DFT results

Calculations on the gas-phase electron-impact dissociative ionization e + AlH2(SiH3) → AlH2⁺ + SiH3 + 2e with CCSD(T)//ωB97X-D3(BJ) (remark: not checked against measurements) yield a thermochemical threshold energy at 0 K of 10.07 eV.
With PBEsol at r2SCAN's lattice, we obtain for a F interstitial neighboring vanadium replacing Si in 4H-SiC in P63mc, hexagonal (4H polytype, charge +1, Cs symmetry, atom: the defect's F, with 1 C and 1 V as neighbours) (remark: further local modes may be missing) a single-atom (Einstein) wavenumber (stiffest axis, with all other atoms held) of 738 cm-1.
With HSE06 on r2SCAN geometries, we obtain for an O atom (neighbours Zn at 1.96 Å (which has 4 O), Zn at 1.97 Å (4 O), Zn at 1.99 Å (3 O), Zn at 2.02 Å (5 O); 2.98 Å from the defect) at interstitial H (charge -1; as H on metal; nearest metals Zn at 1.7 Å, Zn at 1.8 Å, Zn at 2.6 Å, Zn at 3.3 Å and Zn at 3.3 Å) in Ga-Zn-O in the amorphous phase (Ga:Zn at. ratio 1:5) (remark: such values missed their lab check; a learned potential made the glass; usually not the lowest form at this charge) a quadrupole coupling C_Q of ¹⁷O of 2.86 MHz and a field-gradient asymmetry η of 0.54.
Calculations on the band of the Si-H stretch of SiH bonded to three Si (3 modes per cell) at the reacting site after the step Si-H* + MoO2Cl2 → Si-MoO2Cl* + HCl on H-terminated Si(111) (one H per surface Si atom) (computational cell 1.2 nm² in area) with PBEsol (remark: the product may have lower forms) yield a harmonic wavenumber (intensity-weighted mean) of 2104 cm-1.
With r2SCAN-D4//ωB97X-D3(BJ), we obtain for the gas-phase dissociation SiCl3(Me-amd) → SiCl3 + Me-amd (Me-amd: N,N'-dimethylacetamidinato) (remark: not checked against measurements) a bond dissociation energy at 0 K of 3.98 eV.
Calculations on Be replacing Al in alpha-Al2O3 in R-3c, rhombohedral (charge -1, atom: Al with 6 O at 1.87 to 1.95 Å, 3.1 Å from the defect) with r2SCAN ΔSCF (remark: such values missed their lab check, which had only other elements) yield a core-level Al 2p binding-energy shift (relative to the perfect crystal) of -0.96 eV, an initial-state part of the Al 2p shift (relative to the perfect crystal) of -0.99 eV and a final-state (screening) part of the Al 2p shift (relative to the perfect crystal) of 0.03 eV.
Calculations on the reaction O-H* + SiMe3(OMe) → O-SiMe3* + MeOH (SiMe3(OMe) = methoxytrimethylsilane) on amorphous SiO2 surface bearing 4.1 OH groups per nm² (in-plane cell area 1.45 nm², pressure of the gas 10 Pa) with transition-state theory on rev-vdW-DF2//r2SCAN+rVV10 (remark: not checked against measurements; one patch of a glass that a learned potential made; the slab has a lower form) yield a Arrhenius activation energy of desorption of the gaseous product (250 °C) of 0.30 eV and a log10 of the rate constant of desorption of the gaseous product in s⁻¹ (250 °C) of 12.8.
Calculations on the c-type threading dislocation in ZnO in P63mc, hexagonal (b = [0001], u = [0001], lowest-energy core of those found, periodic array of dipoles, d_core–core = 19 Å) with r2SCAN (remark: not checked against measurements; the double 6 ring is named only for its starting structure) yield a smallest bond angle (at the core) of 79 degrees, a largest bond angle (at the core) of 162 degrees, a lowest change in an atom's Voronoi volume from the bulk (at the core) of -9.1 % and a highest change in an atom's Voronoi volume from the bulk (at the core) of 17.6 %.
With r2SCAN+rVV10//rev-vdW-DF2, we obtain for splitting of chemisorbed Si2Cl6 into adsorbed SiCl2SiCl3 and a chlorine adatom on Si-terminated MoSi2(112) with the tetragonal structure (remark: not checked against measurements) a reaction energy (each species adsorbed separately) of -1.62 eV.
Calculations on the gas-phase dissociative ionization e⁻ + AsH(CF3) → As(CF3) + H⁺ + 2 e⁻ with CCSD(T)//ωB97X-D3(BJ) (remark: not checked against measurements) yield a thermochemical threshold energy at 0 K of 16.51 eV.
Calculations on the reaction Ru(EtCp)2 → C14H17Ru* + H* (by C-H scission, on the surface's metal atoms; Ru(EtCp)2 = bis(ethylcyclopentadienyl)ruthenium) at a full inhibitor layer of 3-hexyne (bound by hexyne → C6H9* + ½ H2; 2.8 per nm²), less one molecule per cell, on bare TiN(100) (1.78 nm² cell) with r2SCAN+rVV10 (remark: not checked against measurements; its electronic state is in doubt) yield a transition-state energy (relative to the separated reactants) of 0.81 eV, an activation barrier (from the adsorbed state) of 1.86 eV and a shift of the transition-state energy by the inhibitor (inhibited less uninhibited surface, each at its best site) of 0.48 eV.
Calculations on the first intermediate in the aqueous cleavage of the Si-O bond of SiF3-OSi(CH3)3 (a cluster model of a silylated oxide or low-k film) by water (3 further explicit waters, in pure water, associative path; at this point: adduct) with B3LYP-D4/C-PCM yield a Si-O distance (bond to the leaving group) of 1.671 Å.
Calculations on an O atom (bonded to 1 In, 1 Ga and 1 Zn; 3.01 Å from the defect) at an O vacancy holding one H (charge +1; as H on metal; the missing O was bonded to 2 In and 1 Ga; nearest metals Ga at 1.9 Å, In at 2.1 Å, In at 2.5 Å, Ga at 3.3 Å and In at 3.7 Å) in InGaZnO4 in a low-density amorphous state at 4.75 g/cm³ with LAK on r2SCAN geometries (remark: such values missed their lab check; a learned potential made the glass) yield a quadrupole coupling C_Q of ¹⁷O of 5.28 MHz.
With rev-vdW-DF2, we obtain for the reaction Co(Me-amd)* + H* → Co* + HMe-amd* on Co(0001) (HMe-amd: N,N'-dimethylacetamidine, Me-amd: N,N'-dimethylacetamidinate) (remark: this method puts whole depositions too far uphill) a reaction energy (each species adsorbed separately) of 0.42 eV.
With r2SCAN-D4//ωB97X-D3(BJ), we obtain for the gas-phase dissociation PMe3 → PMe2 + CH3 (remark: not checked against measurements) a bond dissociation energy at 0 K of 2.82 eV.
With scalar-relativistic PBE0, we obtain for an isolated B⁰–F⁰ atom pair (lowest electronic state found, head-on collision, vs. center-of-mass energy) (remark: not checked against measurements) a distance of closest approach (at 1000 eV) of 0.2102 Å and a distance of closest approach (at 3000 eV) of 0.113 Å.
With harmonic transition-state theory on optB88-vdW//rev-vdW-DF2, we obtain for the surface reaction CH2NH_ads → CH2_ads + NH_ads at the Hf/N-terminated (100) surface of HfN (remark: the same calculation in rev-vdW-DF2 missed its lab check on barriers; the program warned about an electronic state) a log10 of the forward rate constant in s⁻¹ (200 °C) of 0.8, a log10 of the forward rate constant in s⁻¹ (300 °C) of 3.0, a log10 of the forward rate constant in s⁻¹ (400 °C) of 4.6, a log10 of the backward rate constant in s⁻¹ (300 °C, per site at unit coverages) of 5.4 and a log10 of the reaction probability per collision from the gas (300 °C) of 0.0.
Calculations on wurtzite-structure Al0.75Sc0.25N with 16.7% of its cation sites occupied by Y ((0001) epitaxial film, biaxial strain of +3%, alloy modelled by one Al28Sc12Y8N48 SQS, spatially uniform P reversal passing through hexagonal BN-like layers) with LDA (remark: not checked against measurements) yield a switching barrier of 60.1 meV per formula unit and an energy of the reversed state relative to the start, with the dopants left in place of 4.1 meV per formula unit.
Calculations on 3R-stacked bilayer MoSe2 (AbA BcB) (-1% equibiaxial strain, bottom-up stacking notation, uppercase anions) with r2SCAN+rVV10 (remark: not checked against measurements) yield an electron transfer from the lower layer to the upper of 1.35 ×10¹² cm⁻².
With DD-PBE0 on HSE06 geometries, we obtain for N replacing O neighboring F replacing O in monoclinic HfO2 (charge -1, spin 1/2, on the O site with 4 Hf at a mean 2.20 Å and the O site with 3 Hf at a mean 2.08 Å, about C1 symmetry, nucleus: Hf with 7 O at 2.05 to 2.23 Å, 3.38 Å from the atom with the most spin) (remark: hardly checked against measurements for such a metal; the orbital term is left out, and may be large; the isotropic part lacks core polarization) an isotropic ¹⁷⁷Hf hyperfine coupling a of 17.8 MHz and an axial ¹⁷⁷Hf hyperfine coupling b (A∥ = a + 2b) of -1.00 MHz.
Calculations on ZrTi2H4 in Fd-3m (r2SCAN structure) with PBEsol (remark: its Fermi surface is small, so slight doping could change this greatly) yield a ballistic conductance per area (across the (001) plane) of 0.0455 ×10¹⁵ S/m², a ballistic conductance per area (across the (110) plane) of 0.0465 ×10¹⁵ S/m² and a ballistic conductance per area (across the (111) plane) of 0.0462 ×10¹⁵ S/m².
Calculations on an N atom (in H7NSi3; bonded to 3 Si, and to Si of the surface) of reacted trisilylamine (split into H7NSi3 (on Co and Si), H (on Co) and H (on Co and Si)) on bare CoSi2(111), ending in a Si-Co-Si trilayer (coverage 0.91 per nm²) with r2SCAN on r2SCAN+rVV10 geometries (remark: other products may be lower) yield a Bader charge of N (ground state) of -2.36 e, a Bader charge of N (with the core hole, counting its charge) of -1.82 e and an adsorbate's gain of Bader electrons with the core hole (which overstates the charge transfer) of 0.69.
With LDA on r2SCAN+rVV10 geometries, we obtain for a (110)-cut slab of B1-MgO (Fm-3m) with 10 cationic layers and vacuum on both sides (2×2 cell, with 1 × (O replaced by 2 F) on each face per 50 Å² cell) (remark: not checked against measurements) a surface energy (mean of both faces, relative to the crystal and free HF and H2O at 0 K) of 1.38 J/m², an energy relative to the bulk rock salt (Fm-3m) phase and free HF and H2O at 0 K of 213.3 meV per cation, an energy change from the bare film (per O replaced by 2 F, taking up HF and giving off H2O, negative if favorable) of -3.627 eV and a magnitude of the difference between its faces' vacuum levels of 0.00 eV.
With r2SCAN, we obtain for an In atom (neighbours O at 2.15, 2.20, 2.23, 2.31, 2.31 and 2.42 Å; nearest metal Zn at 2.99 Å; 2.22 Å from the defect) at an O vacancy (charge +1; the missing O was bonded to 1 In and 3 Zn; nearest metals Zn at 1.9 Å, Zn at 2.0 Å, Zn at 2.1 Å, In at 2.2 Å and Zn at 3.1 Å) in In-Zn-O in the amorphous phase (In:Zn at. ratio 1:3) (remark: not checked against measurements; a learned potential made the glass; it may ionize in a larger cell; this method's Ga and In couplings were 30 to 70% too small in two measured radicals; the isotropic part lacks core polarization; this form is never the stable one in HSE06) an isotropic ¹¹⁵In hyperfine coupling of 300 MHz, a principal ¹¹⁵In hyperfine value (smallest in size) of 283 MHz, a principal ¹¹⁵In hyperfine value (middle in size) of 284 MHz and a principal ¹¹⁵In hyperfine value (largest in size) of 332 MHz.
Calculations on Ti6Ge5 in Ibam, orthorhombic (r²SCAN meta-GGA geometry, axes labelled b, a, c from longest to shortest) with HSE06 yield a product ρλ of resistivity and mean free path (constant mean free path, along a) of 29.7 ×10⁻¹⁶ Ω m², a product ρλ of resistivity and mean free path (constant mean free path, along b) of 40.3 ×10⁻¹⁶ Ω m², a product ρλ of resistivity and mean free path (constant mean free path, along c) of 16.1 ×10⁻¹⁶ Ω m² and a product ρλ of resistivity and mean free path (constant mean free path, from the conductivity's mean over directions) of 24.8 ×10⁻¹⁶ Ω m².
With LDA, we obtain for Ruddlesden-Popper Ca3Ti2O7 ((001) film at -2% biaxial strain, space group Cmc21, the ideal Ruddlesden-Popper cell's axes a ≤ b) (remark: the same calculation in r2SCAN+rVV10 missed its lab check; the cell is polar, so this may be a frozen ferroelectric's response; r2SCAN+rVV10 missed a lab check of how strain shifts anatase's soft mode) a soft-mode frequency along a of 118 cm-1, a soft-mode frequency along b of 118 cm-1, a soft-mode frequency along c of 229 cm-1, a soft-mode share of the ionic permittivity along a of 0.13, a soft-mode share of the ionic permittivity along b of 0.13 and a soft-mode share of the ionic permittivity along c of 0.14.
With harmonic transition-state theory on r2SCAN+rVV10//rev-vdW-DF2, we obtain for the reaction of Ru(OH)* with H* forming Ru* and H2O* on Ru(10-15) (remark: the same calculation in rev-vdW-DF2 missed its lab check on barriers; the saddle is only one stage's, and another may be higher; DFT didn't follow the whole path) a log10 of the forward rate constant in s⁻¹ (200 °C, per site at unit coverages) of -2.9, a log10 of the forward rate constant in s⁻¹ (300 °C, per site at unit coverages) of 0.0, a log10 of the forward rate constant in s⁻¹ (400 °C, per site at unit coverages) of 2.0 and a log10 of the backward rate constant in s⁻¹ (300 °C, per site at unit coverages) of 7.4.
Calculations on the reaction N-H* + MoCl5 → N-MoCl4* + HCl at a full inhibitor layer of 1,2-ethanedithiol (bound by ethanedithiol + NH2* → C2H5S2* + NH3; 3.4 per nm²), less one molecule per cell, on NH2/NH-terminated amorphous Si3N4 (4.3 NH2/nm², 4.3 NH/nm²) (1.16 nm² of surface per supercell) with r2SCAN+rVV10 (remark: not checked against measurements; its edge-sharing tetrahedra may be unusually reactive; one patch of a glass that a learned potential made; the reference layer relaxed to a lower form; the slab has a lower form) yield a reaction energy (from the separated reactants to the adsorbed products) of -0.39 eV.
With rev-vdW-DF2, we obtain for N in place of one Si atom in the top plane of the Si-terminated MnP-type RhSi(011) surface (c > a > b cell setting, N does not stay on the site when relaxed) (remark: this method missed its lab check on pure metals; metastable, as the impurity lies lower away from the site) a substitution energy (N taken from gaseous NH3 minus 3/2 H2, Si returned to solid Si) of 3.63 eV and a segregation energy (from the like site 4.2 Å deep, negative if this site is favored) of -1.00 eV.
With PBEsol, we obtain for the Cu adatom on pseudomorphic 2 ML Nb/Mo(110) (remark: not checked against measurements; the added element's arrangement is assumed) a hopping diffusion barrier in the easiest direction of 0.257 eV.
In the lab, NbN (phase not stated) shows a formation enthalpy of -246.7 kJ/mol (298 K). Calculations on δ′-NbN in P63/mmc, hexagonal with rev-vdW-DF2 (remark: not checked against measurements) yield a formation energy of -1.29 eV per atom.
Calculations on an additional silver atom in the amorphous Na2Si2O5 matrix (q = +1, mean over supercells) with RPA on r2SCAN's orbitals (remark: not checked against measurements; a learned potential made the glass; from 1 of 2 cells) yield a change from r2SCAN in the barrier to migrate 10 Å from its lowest site of 0.02 eV.